First-principles data

## MoTa$_{2}$HfC$_{4}$ in I$\bar{4}$m2, neutral Mo vacancy (VMo), 32-atom cell
rMS-RPBEl results
electronic DOS in a window of about ±0.4 eV centered on the Fermi energy: 0.306 states/eV per atom